La₁₆Ni₇MnIr₈O₄₈ in P-1 by r2SCAN+U → volume 12.5 Å³ per atom
CdInPS in R3m by r2SCAN+rVV10 → volume 25.3 Å³ per atom